First-principles data

Compound & Space group & Method & Result \\
\hline
NRhTi$_3$ & Cmcm, #63 & r2SCAN & enthalpy of formation -1.21 eV atom⁻¹ \\
AsTe3 & R-3m & r2SCAN & total magnetic moment per atom 0.00 μB/atom \\
GeH$_{64}$Sn$_{15}$ & P1, #1 & HSE06 & theoretical bandgap 6.10 eV \\
Sn$_3$F$_8$ (tritin octafluoride) & P2$_1$/c, #14 & r2SCAN+rVV10 & volume per atom 15.0 A^3/atom \\
O$_5$PbTi$_2$ & Pmmn, #59 & r2SCAN+U & modulus of rigidity 37 GPa; Young's modulus 89 GPa \\
NbRh & P4/mmm & r2SCAN & minimum swap energy ΔE$_{swap}$ over pairs of unlike atoms 1.27 eV \\
Cu$_2$HgS$_3$SeSi & Cm, #8 & HSE06 & total magnetic moment per atom 0.00 μB/atom \\
C$_3$Sc$_4$ & I$\bar{4}$3d, #220 & r2SCAN & enthalpy of formation -0.64 eV atom⁻¹ \\
Cd$_{24}$Hg$_7$Se$_{32}$Sn & P$\bar{4}$3m, #215 & r2SCAN+rVV10 & volume per atom 28.8 A^3/atom \\
C$_4$Zr$_5$ & I4/m, #87 & PBEsol & enthalpy of formation -0.86 eV atom⁻¹ \\
Zn2TaN3 & Cmc21 & r2SCANh & total magnetic moment per atom 0.00 μB/atom \\
Ca2InN & Cmcm & r2SCAN+rVV10 & elongation ratio of the Wulff shape 1.03; Wulff shape flatness 1.007; area fraction of the dominant facet family in the Wulff shape 49 %; average surface energy of the equilibrium crystal shape 0.84 J/m2; energy of formation of a 5 nm nanocrystal -0.714 eV atom⁻¹; equilibrium crystal shape (ECS) sphericity Ψ 0.89 \\